Calculated properties

- bare (0001)-oriented cobalt surface, O atom (bonded to 3 Co of the surface) of reacted SOCl2 (split into S (on Co), O (on Co) and 2 × Cl (on Co)), θ = 1.19 nm⁻²: r2SCAN+rVV10 (remark: other products may be lower) shortest bond length O-Co (to the surface) 1.85 Å, longest bond length O-Co (to the surface) 1.86 Å, height above the adsorbate-free surface's top heavy atom 1.2 Å
- decomposition of surface-bound CH₂CHCHC to surface-bound CHCHCHC and hydrogen adatom on Pt(111): harmonic transition-state theory on RPBE//rev-vdW-DF2 log10 of the forward rate constant in s⁻¹ (200 °C) 7.3, log10 of the forward rate constant in s⁻¹ (300 °C) 8.4, log10 of the forward rate constant in s⁻¹ (400 °C) 9.3, log10 of the backward rate constant in s⁻¹ (300 °C, per site at unit coverages) 8.4
- amorphous In-Zn oxide (In:Zn = 5:1), In atom (bonded to 6 O at 2.03 to 2.48 Å), defect-free, quenched sample 5: DFT (r2SCAN) (remark: such values missed their lab check, which had only other elements; a learned potential made the glass) quadrupole coupling C_Q of ¹¹⁵In -332 MHz, field-gradient asymmetry η 0.71
- bare (111)-oriented copper surface, C atom (bonded to H, O and 2 C; C-O 1.42 Å, C-C 1.52 Å) of intact adsorbed Ti(OiPr)4, θ = 0.67 nm⁻²: r2SCAN+rVV10 bond length C-H 1.10 Å, height above the adsorbate-free surface's top heavy atom 6.1 Å
- hexagonal La2O3 (space group P-3m1), N on O's site next to Y on La's site, charge 0, spin 1/2, on the O site with 6 La at a mean 2.73 Å, about Cs symmetry, nucleus: Y with 6 O at 2.24 to 2.73 Å and 1 N at 2.69 Å, part of the defect, 2.69 Å from the atom with the most spin: hybrid DFT (HSE06) net spin on the atom (in its Voronoi cell) -0.002 electrons, net s spin on the atom (in its PAW sphere) -0.001 electrons, net p spin on the atom (in its PAW sphere) -0.001 electrons, net d spin on the atom (in its PAW sphere) -0.002 electrons, net f spin on the atom (in its PAW sphere) 0.001 electrons
- tantalum disilicide (space group P6₂22, hexagonal), C40 phase, pure shear stress on the (0001) plane in the [1̄21̄0] direction: DFT (r2SCAN) strain normal to the plane (at 20% shear strain) 2.2 %, strain normal to the plane (at 20.5% shear strain) 2.3 %, strain normal to the plane (at 21% shear strain) 2.4 %, strain normal to the plane (at 21.4% shear strain) 2.5 %, strain normal to the plane (at 21.9% shear strain) 2.4 %, strain normal to the plane (at 22.8% shear strain) 1.7 %
- In2O3 (Ia-3) with Br on 4.17% of the O sites (1.9×10²¹ cm⁻³), periodic array of neutral dopants, at the undoped r2SCAN lattice, no spin-orbit coupling: DFT (r2SCAN) (remark: the same calculation in HSE06 missed its lab check) Fermi level above the valence band edge 3.357 eV, rise of the absorption edge 1.735 eV, optical effective mass of the electrons 0.468 m_e, unscreened plasma energy 2.37 eV
- Si(CH3)2(CHCH2) adsorbed on Al/Cu-terminated θ-CuAl2(101): rev-vdW-DF2 (remark: this method missed its lab check) formation energy (against CH4(g), SiH4(g) and H2(g)) 2.18 eV
- m-hafnia, (Hᵢ–Ca_Hf) defect complex, total magnetic moment 1 μB for q = +2 and 0 μB for q = +1: HISS (remark: the same atoms are lower as another defect; such values missed their lab check) effective phonon energy (charge +2, along the +2/+1 configuration coordinate) 27 meV, relaxation energy (charge +1, from the geometry of charge +2) 1.48 eV, Huang Rhys factor (charge +1, from the geometry of charge +2) 45, effective phonon energy (charge +1, along the +2/+1 configuration coordinate) 29 meV, emission width at 0 K (electron capture at charge +2) 0.56 eV
- β-Si₃N₄(0001), surface coverage 6.0 NH₂ nm⁻² and 6.0 NH nm⁻², reaction CoCp(CO)2 → Co(C5H5)(CO)* + CO (neutral ligand's displacement), lateral cell area of 1.50 nm²: r2SCAN+rVV10 (remark: not checked against measurements; a spin crossing wasn't calculated; its electronic state is in doubt) activation barrier (from the adsorbed state) 1.44 eV, transition-state energy (relative to the separated reactants) 0.87 eV, reverse barrier (from the adsorbed products) 0.25 eV
- α-cristobalite SiO2(101) with 4.9 single silanols per nm², etch step (*O)SiCl3 + HCl(g) → *OH + SiCl4(g) (HCl breaking the last Si-O back bond; once the site has reacted with 2 HCl), 1.63 nm² cell: transition-state theory on HSE06-D3(BJ)//r2SCAN+rVV10 with a ωB97M-V cluster correction (remark: r2SCAN+rVV10 missed its lab check on barriers) log10 of the rate of crossing the barrier in s⁻¹ (from the gas at 1 Torr, per free site, 25 °C) -24.0, log10 of the rate of crossing the barrier in s⁻¹ (from the gas at 1 Torr, per free site, 250 °C) -12.8, log10 of the rate of crossing the barrier in s⁻¹ (from the gas at 1 Torr, per free site, 600 °C) -6.8, log10 of the rate constant of crossing the barrier in s⁻¹ (from the adsorbed state, 25 °C) -21.9, log10 of the rate constant of crossing the barrier in s⁻¹ (from the adsorbed state, 250 °C) -7.5, log10 of the rate constant of crossing the barrier in s⁻¹ (from the adsorbed state, 600 °C) 0.2
- zinc-blende InP (space group F-43m), Na on In's site, charge -1, spin 1/2, about C3v symmetry, nucleus: In with 4 P at 2.55 to 2.56 Å, 4.52 Å from the atom with the most spin, mean of 3 alike: hybrid DFT (HSE06) net spin on the atom (in its Voronoi cell) -0.002 electrons, net s spin on the atom (in its PAW sphere) -0.001 electrons, net p spin on the atom (in its PAW sphere) -0.002 electrons, net d spin on the atom (in its PAW sphere) 0.001 electrons
- non-crystalline Ga-Zn oxide of metal composition Ga:Zn = 1:2, O atom (bonded to 4 Zn; 3.33 Å from the defect) at an O vacancy (charge 0; the missing O was bonded to 1 Ga and 3 Zn; nearest metals Ga at 1.4 Å, Zn at 1.6 Å, Zn at 2.2 Å, Zn at 2.3 Å and Zn at 3.2 Å): HSE06 on r2SCAN geometries (remark: such values missed their lab check; a learned potential made the glass; the sign means little, as η is near 1) quadrupole coupling C_Q of ¹⁷O -2.01 MHz
- Ir(111) with no preadsorbed species, band of the antisymmetric deformation of CH3 bonded to Ir (mixed with the umbrella of CH3 bonded to N; antisymmetric deformation of CH3 bonded to Si; 2 modes per cell) at the reacting site after the step SiMe3* → SiMe2* + Me* (earlier: SiMe3(NMe2) dissociates at its bond to NMe2), A_cell = 1.0 nm²: r2SCAN+rVV10 (remark: such values missed their lab check in r2SCAN+rVV10; the product may have lower forms) harmonic wavenumber of the band's lowest mode 1423 cm-1, harmonic wavenumber of the band's highest mode 1432 cm-1
- hexagonal gallium(III) nitride, point defect Cr_Ga, charge -1, spin 2, about C3v symmetry, nucleus: Ga with 4 N at 1.91 to 1.96 Å, 3.19 Å from the atom with the most spin, mean of 3 alike: PBEsol on HSE06 geometries (remark: the isotropic part lacks core polarization) isotropic ⁶⁹Ga hyperfine coupling a 10.3 MHz, axial ⁶⁹Ga hyperfine coupling b (A∥ = a + 2b) 0.56 MHz
- (110) CuCl surface, reaction Cu* + Cl* + CH3SH(g) → Cu(SCH3)* + HCl(g) at a top Cu atom (originally bonded to 3 Cl), A = 1.60 nm² per surface cell: r2SCAN+rVV10 (remark: not checked against measurements; the whole slab distorted, so it may not be the real surface) reaction energy of the ligand's uptake -0.50 eV
- 3C-silicon carbide (space group F4̄3m, cubic), point defect Au_Si, 3C polytype, charge +1, spin 1, about C1 symmetry: r2SCAN on HSE06 geometries (remark: the ground state is unsure) net spin on all the Au atoms 0.36 electrons, net spin on all the C atoms 1.48 electrons, net spin on all the Si atoms 0.15 electrons
- gaseous BMe2(NiPr2), name: (diisopropylamino)dimethylborane: binary-encounter-Bethe (BEB) theory on Hartree-Fock orbitals with an ωB97M-V threshold (remark: this method missed its lab check) peak total electron-impact ionization cross section 25.4 Å²
- slab model of the orthorhombic Pca21 Hf₀.₅Zr₀.₅O₂ (010) surface (free-standing, 6 cation layers), polar axis along c, alternating Hf and Zr planes, 3 H₂O adsorbed per 27 Å² surface cell on each side: r2SCAN+rVV10 (remark: this method missed its lab check) surface energy (mean of both faces, relative to the crystal and free H2O at 0 K) -0.55 J/m²
- amorphous In₂O₃, O atom (neighbours In at 2.17 Å (which has 5 O), In at 2.18 Å (6 O), In at 2.25 Å (6 O), In at 2.31 Å (7 O)), sample 6, generated by quenching, no defect introduced, smeared by 1 eV, energy axis anchored to the peak position measured for ZnO: LAK with a full core hole on r2SCAN geometries (remark: such values missed their lab check; a learned potential made the glass) onset of the O K-edge absorption (where the cross-section reaches 0.25 Mb) 531.47 eV, centroid of the O K-edge absorption (over 528 to 548 eV) 538.21 eV, peak energy of the O K-edge absorption (1st of 3 peaks) 533.4 eV, peak energy of the O K-edge absorption (2nd of 3 peaks) 539.1 eV, peak energy of the O K-edge absorption (3rd of 3 peaks) 547.3 eV
- w-aluminum nitride, vanadium-on-aluminum substitution, charge +1, spin 1/2, about Cs symmetry, nucleus: N with 1 V at 1.87 Å and 3 Al at 1.92 to 1.96 Å, 1.87 Å from the atom with the most spin: hybrid DFT (HSE06) (remark: sensitive to the k-mesh) net p spin on the atom (in its PAW sphere) -0.015 electrons
- vacancy-compensated Zn-doped Pca2₁ Hf₀.₅Zr₀.₅O₂, Zn on 3.12% of cation sites and vacancies on 1.56% of O sites, uniform switching with polar-spacer interchange, (111) film, ε_biax = -2%, one quasirandom Zr₁₆Hf₁₅ZnO₆₃ cell: DFT-LDA (remark: the same calculation in r2SCAN+rVV10 missed its lab check; real films switch at far lower fields) intrinsic coercive field from the path's steepest slope (forward) 9.4 MV/cm, intrinsic coercive field from the path's steepest slope (backward) 6.0 MV/cm
- MoH2Cp2* → MoH2(Cp)* + (Cp)* on Mo(321) at a H precoverage of 10.8 nm⁻², lateral cell area: 1.67 nm²: rev-vdW-DF2 (remark: this method missed its lab check on clean surfaces' barriers; an adsorbate's ring lies on the surface, and has nearly left its metal) activation barrier from the adsorbed reactant 0.02 eV
- InGaZnO4 (space group P2/m), Mg on Zn's site next to N on O's site, with its cations ordered, on the O site with 2 Ga + 2 Zn neighbours at a mean 1.99 Å, net spin 2 μB at charge +3 and 1 μB at charge +2, in a metastable form at charge +3: DFT (r2SCAN) (remark: one charge is never the lowest (negative U); the pair isn't bound at some charges; one charge would lose its carrier to a band; such values missed their lab check) effective phonon energy (charge +3, along the +3/+2 configuration coordinate) 29 meV, relaxation energy (charge +2, from the geometry of charge +3) 1.35 eV, Huang Rhys factor (charge +2, from the geometry of charge +3) 37, effective phonon energy (charge +2, along the +3/+2 configuration coordinate) 32 meV
- hydroxylated α-Al2O3(0001), with 15.3 bridging OH per nm², band of the O-H stretch of OH bonded to Hf (3 modes per cell) at the reacting site before the step O-H* + O-Hf(OH)3* → (O)2Hf(OH)2* + H2O (earlier: HfCl4 binds at O-H and loses Cl as HCl, then H2O replaces the grafted group's Cl with OH, releasing HCl (three times)), 1.4 nm² cell: DFT (PBEsol) (remark: not checked against measurements; rough, from few k-points) infrared intensity (per cell, summed over both in-plane directions) 140 km/mol
- a free-standing (001) film of 6 cation layers cut from polar orthorhombic (Pca21) ZrO2, polar axis c, with 1 × (Cl⁻ added on the positive face and H⁺ added on the negative face) per 27 Å² cell: one-shot HSE06 on r2SCAN+rVV10 orbitals and geometries (remark: not checked against measurements; rough, as the bare film leaves this phase) energy change from the bare film (per pair of charges put on the faces, taking up HCl, negative if favorable) -0.749 eV
- anatase TiO₂ co-doped with 1 In and 1 P on Ti sites per 16 formula units, stress-free Pm cell, most stable ordering found, in the frame of the ideal anatase cell with a ≤ b: r2SCAN+rVV10 (remark: not checked against measurements; includes local shifts around the defects) mean polar displacement of Ti along a 0.000 Å, mean polar displacement of Ti along b 0.010 Å, mean polar displacement of Ti along c 0.008 Å
- shorted capacitor of tetragonal (P4mm) BaTiO3 (001) on SrO-ended SrRuO3(001) and under TiN(001), 17 cation planes thick, ending in TiO2, cubic perovskite SrRuO3 and rock-salt TiN strained to fit the film, abrupt single-domain model, polarized away from the top interface, reached by spontaneous reversal from the opposite polarity: r2SCAN+rVV10 (remark: not checked against measurements; the top electrode is strained by up to 6.1%; carriers spilled into the film in r2SCAN+rVV10, so barriers and fields reflect a pinned band edge, not the interface) out-of-plane zero-field polarization of the structure in the film's middle 35.3 μC/cm²
- hydrogen-terminated germanium (111) with one hydrogen atom on every surface atom, band of the Ge-H stretch of GeH bonded to three Ge (the higher in wavenumber of 2 such; 2 modes per cell) at the reacting site after the step Ge-H* + SiMe3(NMe2) → Ge-SiMe3* + HNMe2, A_cell = 1.2 nm²: DFT (PBEsol) (remark: not checked against measurements; the product may have lower forms) infrared intensity (per cell, field normal to the surface) 36 km/mol
- Rh(acac)(CO)₂(ads) → Rh(acac)(CO)(ads) + CO(ads) on Rh(211) at a precoverage of 7.9 O nm⁻², 1.78 nm² cell, acac: acetylacetonate: r2SCAN+rVV10//rev-vdW-DF2 (remark: the same calculation in rev-vdW-DF2 missed its lab check on clean surfaces' barriers; the slab's lower magnetic state isn't used; it binds differently on the clean surface) energy of the transition state less that on the clean surface, both relative to the gas 3.18 eV
- bare cubic TaN(100), distorted, Cl atom (in ClSn; bonded to Sn, and to Ta of the surface) of reacted SnCl4 (split into Cl2Sn (on Ta) and 2 × Cl (on Ta)), coverage 0.65 per nm²: r2SCAN ΔSCF on r2SCAN+rVV10 geometries (remark: its lab check passed, but had no case like this; the thin slab distorts; the surface is metastable, as it has a lower form; the slab is probably too thin, so it may be 0.4 eV off; other products may be lower) core-level Cl 2p3/2 binding energy (from the Fermi level, calibrated to one measured line) 198.84 eV
- monoclinic Hf₀.₅Zr₀.₅O₂, space group P21/c, doped with scandium (12.5% of cation sites) and containing 3.12% compensating oxygen vacancies, in-plane lattice fixed to the polar phase's (001) plane at +2% biaxial strain, most stable orientation of this phase, one Hf₁₄Zr₁₄Sc₄O₆₂ special quasirandom structure: DFT (r2SCAN) (remark: not checked against measurements) energy relative to the polar Pca21 film -81.1 meV per formula unit